Computed values

CuSbTe2 [Pmn21]; PBE+D3(BJ); formation energy: 0.09 eV per atom
3C-SiC [F-43m]; GLLB-SC; calculated band gap: 2.50 eV [experiment: band gap 2.2 eV (3C, 298 K)]